aqueous cleavage of the Si-O bond of Si(OH)-O at a corner of the prism Si6O9, on the edge between its two triangles, whose other corners bear H (a cluster model of SiO2) by HF2⁻, 3 additional explicit H₂O, etchant at 1 mol L⁻¹, alternative pathway (associative) rather than the lowest found | ωB97M-V/C-PCM//B3LYP-D4 (remark: this method missed its lab check) | largest free energy barrier at 25 °C measured from the reactants or any preceding minimum 63.5 kJ/mol
Si-Ge bond breaking by HF(aq) plus H3O⁺(aq) in SiGe modeled as a SiH2(GeH3)-GeH3 cluster, reactants plus 3 explicit H2O, preformed etchant complex conc. 1 M, direct non-adduct route | r2SCAN-D4/SMD//B3LYP-D4 (remark: this method missed its lab check; ωB97M-V's barriers for Ge and SiGe are far above those from measured etch rates) | largest free energy barrier at 25 °C measured from the reactants or any preceding minimum 126.7 kJ/mol | log10 of the reaction rate per bond in 1/s from the Eyring equation at 25 °C with the preassociated etchant complex at 1 M -9.4